First-principles data

Task: estimate the DFT-r2SCAN result for TiTa6W5 [Immm].
Answer: V/N 16.9 Å^3/atom

Q: What does DFT-r2SCAN give for Hg2BeTe3 [Imm2]?
A: The V/N is 30.6 Å^3/atom.

Task: estimate the DFT-r2SCAN result for orthorhombic Pd13Zn3 [Amm2].
Answer: V/N 14.6 Å^3/atom

Task: estimate the DFT-HSE06 result for orthorhombic CaW2O6 [Imma] (nonmagnetic calculation).
Answer: V/N 12.9 Å^3/atom